Computed values

| Formula | Case | Theory | Remark | Bond length O-H [Å] | Bond length O-C [Å] | Bond length O-Hf (to the surface) [Å] | Height above the adsorbate-free surface's top heavy atom [Å] |
|---|---|---|---|---|---|---|---|
| amorphous HfO2 with 6.7 OH per nm² | O atom (bonded to H and C, and to Hf of the surface) of intact adsorbed tBuOH, coverage 0.84 per nm² | r²SCAN+rVV10 | one small patch, and a learned potential made the glass | 0.97 | 1.46 | 2.36 | -1.5 |